1. clean β-Si3N4(0001) surface, surface Si atom (bonded to 3 N, and to C of the adsorbate; 0.3 Å below the adsorbate-free surface's top heavy atom) beside the adsorbed product of the step SiMe3(NMe2) → SiMe3* + NMe2*, surface coverage 0.67 nm⁻²: r²SCAN on r²SCAN+rVV10 geometries (remark: the surface is metastable, as it has a lower form; the product may have lower forms) atoms-in-molecules (AIM) charge on Si in the ground state 2.97 e, Si Bader charge (core-hole state, incl. hole charge) 2.69 e
2. 4H-SiC (space group P63mc), vacancy of C next to a vacancy of C, 4H polytype, charge 0, on the C site with 4 Si at 1.89 Å, atom: Si with 2 C at 2.14 to 2.18 Å and 3 Si at 2.32 to 2.43 Å, 1.1 Å from the defect: r²SCAN (remark: the vacancy's electrons may be shared out unevenly) QTAIM atomic charge of Si in the ground state 1.19 e, Δq_Bader(Si) relative to the pristine bulk -1.54 e
3. silanol-terminated SiO2 (α-cristobalite, (101) face) with 4.9 single ≡Si–OH sites per nm², surface Si atom (bonded to 3 O, and to Al of the adsorbate; 1.7 Å below the adsorbate-free surface's top heavy atom) beside reacted AlCl (turned into AlClHO (with OH from the slab, on O and Si)), surface coverage 0.61 nm⁻²: r²SCAN on r²SCAN+rVV10 geometries (remark: other products may be lower) atoms-in-molecules (AIM) charge on Si in the ground state 1.83 e, Si Bader charge (core-hole state, incl. hole charge) 2.11 e
4. Si(100)-(2×1), with one H on each dimer atom, surface Si atom (bonded to 3 Si, and to Si of the adsorbate; 0.1 Å above the adsorbate-free surface's top heavy atom) beside the adsorbed product of the step Si-H* + SiMe3(NMe2) → Si-SiMe3* + HNMe2, coverage 0.85 per nm²: r²SCAN on r²SCAN+rVV10 geometries (remark: the product may have lower forms) atoms-in-molecules (AIM) charge on Si in the ground state -0.10 e, Si Bader charge (core-hole state, incl. hole charge) -1.46 e